Calculated properties

Calculations on a short-circuited metal-ferroelectric-metal stack of orthorhombic Pca2_1 ZrO₂(001) with LaO-terminated LaNiO₃(001) on both sides (8 cation planes thick, cubic perovskite LaNiO3 strained to fit the film, abrupt single-domain model, polarization counted from cubic fluorite) with LDA on r2SCAN+rVV10 geometries (remark: not checked against measurements; the electrode is strained by up to 5.7%; an electrode reconstructed) yield an out-of-plane E-field in the film (negative if depolarizing) of -2.0 MV/cm. Calculations on polar o-Hf₀.₅Zr₀.₅O₂ co-doped on the cation sublattice with Sc (3.12%) and P (3.12%) (stress-free, one quasi-random Hf15Zr15ScPO64 cell, uniform polarization reversal through the tetragonal structure) with DFT-r2SCAN (remark: the same calculation in r2SCAN+rVV10 missed its lab check; the tetragonal structure is distorted; real films switch at far lower fields) yield an E_c (intrinsic, max. path slope, forward) of 49.6 MV/cm and a backward-switching intrinsic E_c, from the steepest gradient of the energy–polarization path of 34.6 MV/cm. Calculations on the band of the rock of CH3 bonded to Mo (the higher in wavenumber of 2 such; one mode per cell) at the reacting site after the step O-MoCl4* + AlMe3 → O-MoMeCl3* + AlMe2Cl (earlier: MoCl5 binds at O-H and loses Cl as HCl) on OH-terminated α-cristobalite SiO₂(101) with 4.9 single Si-OH groups per nm² (1.6 nm² cell) with r2SCAN+rVV10 (remark: such values missed their lab check in r2SCAN+rVV10; the product may have lower forms) yield a vibrational frequency in the harmonic approximation of 771 cm-1 and a ν̃_harm with H replaced by ²H of 574 cm-1. Calculations on Os substituting for Ga in gallium arsenide (GaAs) (net spin 0 μB at charge +1 and 1 μB at charge 0) with DFT-r2SCAN (remark: such energies were too low in their lab check) yield a vertical emission energy for radiative electron capture at charge state +1 of 0.22 eV, a vertical optical ionization energy, electron to the conduction band, initial charge state 0 of 0.49 eV, a vertical emission energy for radiative capture of a hole by the defect in charge state 0 of 0.47 eV and a vertical hole photoionization energy of the defect in charge state +1 of 0.74 eV. Calculations on SiMe3(NMe2) adsorbed on Si(111), with one OH on each top Si atom (coverage 0.87 per nm², intact) with r2SCAN+rVV10 (remark: an idealized termination) yield a Bader charge on the adsorbate (net, positive for electron loss) of 0.09 e and an adsorption-induced vacuum level shift of -0.44 eV. With RPBE//rev-vdW-DF2, we obtain for the elementary step CH₂NH₂* → CH₂NH* + H* at the Si/Ti-terminated (0001) surface of Ti₅Si₃ (remark: not checked against measurements; the program warned about an electronic state) a reaction energy with each species adsorbed separately of -0.71 eV. With rev-vdW-DF2, we obtain for solid Co(C10H16BN4)2 (C10H16BN4 has SMILES Cc1cc(C)n([BH2-]n2nc(C)cc2C)n1) (molecular crystal, space group P21/c, 4 formula units per primitive cell) (remark: this method missed its lab check on differences between like compounds; this functional's sublimation energies depend on the pseudopotentials) a static sublimation energy without vibrational contributions of 174.6 kJ/mol, a sublimation enthalpy at 298 K, estimated as the static lattice energy magnitude minus 2RT of 169.7 kJ/mol, a negative of the intermolecular contribution to the lattice energy (−U_inter) of 179.2 kJ/mol and an energy of the gas-phase optimised molecule relative to the isolated molecule in its crystal conformation of -4.6 kJ/mol. With ωB97M-V/SMD//B3LYP-D4, we obtain for the intermediate in the aqueous cleavage of the Si-O bond of Si(OH)3-OTi(OH)3 (a cluster model of a silicate of Ti) by HF (3 further explicit waters, etchant at 1 mol/L, associative path; at this point: adduct) a Si-O WBO (bond to leaving group) of 0.54, a charge of the central Si in Knizia's intrinsic atomic orbital scheme of 1.90 e, a net atomic charge of the leaving O from IAO population analysis of -0.79 e and a Wiberg bond index (WBI) for the new Si-F bond of 0.48. Calculations on SiHI(ads) → SiH(ads) + I(ads) on Si-terminated Mo₅Si₃(110) with rev-vdW-DF2 (remark: this method missed its lab check) yield a reaction barrier measured from the adsorbed reactant of 0.26 eV. Calculations on gaseous RhOCl (name: chlorooxorhodium) with binary-encounter-Bethe (BEB) theory on G0W0 levels//ωB97X-D3(BJ) (remark: not checked against measurements) yield a maximum total EI cross section of 10.5 Å² and an electron ionization (EI) cross-section peak energy of 80 eV. Calculations on an O atom (bonded to 4 Zn; 3.28 Å from the defect) at an O vacancy holding one H (charge +1; as H on metal; the missing O was bonded to 1 In and 3 Zn; nearest metals In at 2.0 Å, Zn at 2.1 Å, Zn at 2.3 Å, Zn at 3.1 Å and Zn at 3.2 Å) in amorphous In-Zn oxide (In:Zn = 1:5) with HSE06 on r2SCAN geometries (remark: such values missed their lab check; a learned potential made the glass) yield a NQCC C_Q for ¹⁷O of 4.49 MHz. Calculations on the band of the scissor of CH2 bonded to C and N (mixed with the antisymmetric deformation of CH3 bonded to C; 3 modes per cell) at the reacting site after the step Ge-H* + Hf(NEtMe)4 → Ge-Hf(NEtMe)3* + HNEtMe on Ge(100)-(2×1):H with one H bonded to each Ge of every dimer (1.3 nm² cell) with r2SCAN+rVV10 (remark: not checked against measurements; the product may have lower forms) yield an infrared intensity per cell for polarization perpendicular to the surface of 0.9 km/mol. With rev-vdW-DF2, we obtain for solid Ga(C5H7O3)3 (C5H7O3 has SMILES COC(=O)C=C(C)[O-]) (molecular crystal, space group P-1, 2 formula units per primitive cell, hypothetical packing copied from the Al analogue) (remark: this method missed its lab check on differences between like compounds; melting and decomposition are ignored; this method overstates metal-organics' vapor pressures, on average over tenfold; a very soft mode may overstate the entropy and pressure; this functional's sublimation energies depend on the pseudopotentials) a log10 VP (Pa, 25 °C) of -4.1, a log10 VP (Pa, 75 °C) of -0.6, a log10 VP (Pa, 125 °C) of 2.0, a log10 VP (Pa, 175 °C) of 4.0 and a temperature for a sublimation pressure of 1 Torr of 401 K. Calculations on a Hf atom (bonded to 6 O at 1.95 to 2.29 Å; 2.4 Å from the defect's centre; 3.5 Å into the amorphous HfO2 from the interface) at an O vacancy (charge +2; 5.1 Å into the amorphous HfO2 from the interface) in a stack of HfO₂ on Al₂O₃ (both amorphous) with PBEsol ΔSCF on HSE06 geometries (remark: atoms' shifts narrowly missed their lab check; one small model of the interface; includes a wider rearrangement of the stack; the frozen core made Hf's shifts 21% too large in test molecules) yield a change in the same atom's Hf 4f binding energy on introducing the defect of 0.46 eV, a Hf 4f chemical shift due to initial-state effects, relative to the same atom in the defect-free system of 0.44 eV and a final-state component of the Hf 4f CLS vs. the same atom in the defect-free cell of 0.02 eV. Calculations on NHN(ads) → NH(ads) + N(ads) on the Ir(100) surface with r2SCAN+rVV10//rev-vdW-DF2 (remark: not checked against measurements) yield a reaction energy with each species adsorbed separately of -0.46 eV. With HSE06 ΔSCF on r2SCAN geometries, we obtain for a pair made of S substituting for P and N substituting for P in indium phosphide (InP) (charge +1, atom: S with 4 In at 2.64 to 2.70 Å, part of the defect) (remark: such values missed their lab check, which had only other elements; one k-point can split like atoms by about 0.3 eV) a ΔE_B(S 2p) relative to S_P (q = +1) of -0.07 eV.